compound	symmetry	method	room-temperature resistivity [uOhm cm]
YRh4CuGa2	P4/mmm	DFT (PBEsol)	15.2